{"compound": "zinc-blende BeO", "system": "holes", "method": "HSE06 + spin-orbit coupling", "Seebeck coefficient at 900 K and a carrier concentration of 1e+18 cm⁻³ [uV/K]": 831, "Seebeck coefficient at 900 K and a carrier concentration of 1e+19 cm⁻³ [uV/K]": 633, "Seebeck coefficient at 900 K and a carrier concentration of 1e+20 cm⁻³ [uV/K]": 435, "Seebeck coefficient at 900 K and a carrier concentration of 1e+21 cm⁻³ [uV/K]": 242}
{"compound": "NaCl-type TbP", "system": "negative charge carriers (e⁻)", "method": "r2SCAN + spin-orbit coupling", "remark": "The undoped crystal's own electrons and holes change the coefficient by 10 μV/K or more up to 10²⁰ per cm³ at 300 K, up to 10²⁰ at 600 K and up to 10²¹ at 900 K, and the second set's often at heavier doping and lower temperature too. Those values hang on the overlap, and on giving electrons and holes the same relaxation time. r2SCAN can close a real gap. In the DFT code and without spin-orbit coupling, HSE06 gives these bands no gap", "Seebeck coefficient at 900 K and a carrier concentration of 1e+18 cm⁻³ [uV/K]": -12, "Seebeck coefficient at 900 K and a carrier concentration of 1e+19 cm⁻³ [uV/K]": -12, "Seebeck coefficient at 900 K and a carrier concentration of 1e+20 cm⁻³ [uV/K]": -16, "Seebeck coefficient at 900 K and a carrier concentration of 1e+21 cm⁻³ [uV/K]": -39}
{"compound": "tetragonal Ag3CuIn4Te8", "space_group": "P-4", "system": "holes", "method": "r2SCAN + spin-orbit coupling", "remark": "The undoped crystal's own electrons and holes change the coefficient by 10 μV/K or more up to 10¹⁸ per cm³ at 600 K and up to 10¹⁹ at 900 K, and the second set's often at heavier doping and lower temperature too. Those values, of which some even have their sign reversed, hang on the gap, and on giving electrons and holes the same relaxation time. r2SCAN usually makes a gap too narrow. HSE06 gives these bands a gap of 0.77 eV", "Seebeck coefficient at 900 K and a carrier concentration of 1e+18 cm⁻³ [uV/K]": -101, "Seebeck coefficient at 900 K and a carrier concentration of 1e+19 cm⁻³ [uV/K]": 290, "Seebeck coefficient at 900 K and a carrier concentration of 1e+20 cm⁻³ [uV/K]": 221, "Seebeck coefficient at 900 K and a carrier concentration of 1e+21 cm⁻³ [uV/K]": 85}
{"compound": "triclinic C2H18N8O8P2", "space_group": "P-1", "system": "holes", "method": "HSE06 + spin-orbit coupling", "Seebeck coefficient at 900 K and a carrier concentration of 1e+18 cm⁻³ [uV/K]": 746, "Seebeck coefficient at 900 K and a carrier concentration of 1e+19 cm⁻³ [uV/K]": 548, "Seebeck coefficient at 900 K and a carrier concentration of 1e+20 cm⁻³ [uV/K]": 349, "Seebeck coefficient at 900 K and a carrier concentration of 1e+21 cm⁻³ [uV/K]": 147}
{"compound": "monoclinic Ba2MoO3F4", "space_group": "Cc", "system": "negative charge carriers (e⁻)", "method": "r2SCAN + spin-orbit coupling", "Seebeck coefficient at 900 K and a carrier concentration of 1e+18 cm⁻³ [uV/K]": -792, "Seebeck coefficient at 900 K and a carrier concentration of 1e+19 cm⁻³ [uV/K]": -594, "Seebeck coefficient at 900 K and a carrier concentration of 1e+20 cm⁻³ [uV/K]": -395, "Seebeck coefficient at 900 K and a carrier concentration of 1e+21 cm⁻³ [uV/K]": -198}
{"compound": "monoclinic RbAuBr3", "space_group": "C2/m", "system": "holes", "method": "HSE06 + spin-orbit coupling", "Seebeck coefficient at 900 K and a carrier concentration of 1e+18 cm⁻³ [uV/K]": 191, "Seebeck coefficient at 900 K and a carrier concentration of 1e+19 cm⁻³ [uV/K]": 434, "Seebeck coefficient at 900 K and a carrier concentration of 1e+20 cm⁻³ [uV/K]": 257, "Seebeck coefficient at 900 K and a carrier concentration of 1e+21 cm⁻³ [uV/K]": 88}
{"compound": "hexagonal NaSnP", "space_group": "P63mc", "system": "negative charge carriers (e⁻)", "method": "HSE06 + spin-orbit coupling", "Seebeck coefficient at 900 K and a carrier concentration of 1e+18 cm⁻³ [uV/K]": -581, "Seebeck coefficient at 900 K and a carrier concentration of 1e+19 cm⁻³ [uV/K]": -441, "Seebeck coefficient at 900 K and a carrier concentration of 1e+20 cm⁻³ [uV/K]": -249, "Seebeck coefficient at 900 K and a carrier concentration of 1e+21 cm⁻³ [uV/K]": -89}
{"compound": "tetragonal GaAlP2", "space_group": "I-42d", "system": "negative charge carriers (e⁻)", "method": "HSE06 + spin-orbit coupling", "Seebeck coefficient at 900 K and a carrier concentration of 1e+18 cm⁻³ [uV/K]": -635, "Seebeck coefficient at 900 K and a carrier concentration of 1e+19 cm⁻³ [uV/K]": -438, "Seebeck coefficient at 900 K and a carrier concentration of 1e+20 cm⁻³ [uV/K]": -247, "Seebeck coefficient at 900 K and a carrier concentration of 1e+21 cm⁻³ [uV/K]": -100}
{"compound": "β-V2O5", "space_group": "P21/m", "system": "negative charge carriers (e⁻)", "method": "HSE06 + spin-orbit coupling", "Seebeck coefficient at 900 K and a carrier concentration of 1e+18 cm⁻³ [uV/K]": -719, "Seebeck coefficient at 900 K and a carrier concentration of 1e+19 cm⁻³ [uV/K]": -521, "Seebeck coefficient at 900 K and a carrier concentration of 1e+20 cm⁻³ [uV/K]": -324, "Seebeck coefficient at 900 K and a carrier concentration of 1e+21 cm⁻³ [uV/K]": -141}
{"compound": "defect chalcopyrite CdIn2Te4", "system": "negative charge carriers (e⁻)", "method": "r2SCAN + spin-orbit coupling", "Seebeck coefficient at 900 K and a carrier concentration of 1e+18 cm⁻³ [uV/K]": -472, "Seebeck coefficient at 900 K and a carrier concentration of 1e+19 cm⁻³ [uV/K]": -293, "Seebeck coefficient at 900 K and a carrier concentration of 1e+20 cm⁻³ [uV/K]": -186, "Seebeck coefficient at 900 K and a carrier concentration of 1e+21 cm⁻³ [uV/K]": -111}
{"compound": "LaBi3S6", "space_group": "P21/m", "system": "holes", "method": "HSE06 + spin-orbit coupling", "Seebeck coefficient at 900 K and a carrier concentration of 1e+18 cm⁻³ [uV/K]": 706, "Seebeck coefficient at 900 K and a carrier concentration of 1e+19 cm⁻³ [uV/K]": 517, "Seebeck coefficient at 900 K and a carrier concentration of 1e+20 cm⁻³ [uV/K]": 319, "Seebeck coefficient at 900 K and a carrier concentration of 1e+21 cm⁻³ [uV/K]": 124}
{"compound": "LiMgPdSn-type TiFeCoAl", "system": "holes", "method": "r2SCAN + spin-orbit coupling", "remark": "The undoped crystal's own electrons and holes change the coefficient by 10 μV/K or more up to 10¹⁹ per cm³ at 600 K and up to 10²⁰ at 900 K, and the second set's often at heavier doping and lower temperature too. Those values hang on the gap, and on giving electrons and holes the same relaxation time. HSE06 gives these bands a gap of 1.43 eV", "Seebeck coefficient at 900 K and a carrier concentration of 1e+18 cm⁻³ [uV/K]": 37, "Seebeck coefficient at 900 K and a carrier concentration of 1e+19 cm⁻³ [uV/K]": 70, "Seebeck coefficient at 900 K and a carrier concentration of 1e+20 cm⁻³ [uV/K]": 217, "Seebeck coefficient at 900 K and a carrier concentration of 1e+21 cm⁻³ [uV/K]": 139}
{"compound": "triclinic PdTeI2", "space_group": "P-1", "system": "negative charge carriers (e⁻)", "method": "HSE06 + spin-orbit coupling", "Seebeck coefficient at 900 K and a carrier concentration of 1e+18 cm⁻³ [uV/K]": -151, "Seebeck coefficient at 900 K and a carrier concentration of 1e+19 cm⁻³ [uV/K]": -305, "Seebeck coefficient at 900 K and a carrier concentration of 1e+20 cm⁻³ [uV/K]": -243, "Seebeck coefficient at 900 K and a carrier concentration of 1e+21 cm⁻³ [uV/K]": -103}
{"compound": "trigonal MgZnSeS", "space_group": "P3m1", "system": "negative charge carriers (e⁻)", "method": "HSE06 + spin-orbit coupling", "Seebeck coefficient at 900 K and a carrier concentration of 1e+18 cm⁻³ [uV/K]": -421, "Seebeck coefficient at 900 K and a carrier concentration of 1e+19 cm⁻³ [uV/K]": -230, "Seebeck coefficient at 900 K and a carrier concentration of 1e+20 cm⁻³ [uV/K]": -82}
{"compound": "orthorhombic BaB2Se6", "space_group": "Cmce", "system": "negative charge carriers (e⁻)", "method": "r2SCAN + spin-orbit coupling", "Seebeck coefficient at 900 K and a carrier concentration of 1e+18 cm⁻³ [uV/K]": -744, "Seebeck coefficient at 900 K and a carrier concentration of 1e+19 cm⁻³ [uV/K]": -545, "Seebeck coefficient at 900 K and a carrier concentration of 1e+20 cm⁻³ [uV/K]": -348, "Seebeck coefficient at 900 K and a carrier concentration of 1e+21 cm⁻³ [uV/K]": -156}
{"compound": "tetragonal Pt5AlP", "space_group": "P4/mmm", "system": "holes", "method": "r2SCAN + spin-orbit coupling", "remark": "The undoped crystal's own electrons and holes change the coefficient by 10 μV/K or more up to 10²⁰ per cm³ at 300 K, up to 10²¹ at 600 K and up to 10²¹ at 900 K, and the second set's often at heavier doping and lower temperature too. Those values, of which some even have their sign reversed, hang on the overlap, and on giving electrons and holes the same relaxation time. r2SCAN can close a real gap. HSE06 gives these bands no gap", "Seebeck coefficient at 900 K and a carrier concentration of 1e+18 cm⁻³ [uV/K]": -4, "Seebeck coefficient at 900 K and a carrier concentration of 1e+19 cm⁻³ [uV/K]": -4, "Seebeck coefficient at 900 K and a carrier concentration of 1e+20 cm⁻³ [uV/K]": -3, "Seebeck coefficient at 900 K and a carrier concentration of 1e+21 cm⁻³ [uV/K]": 7}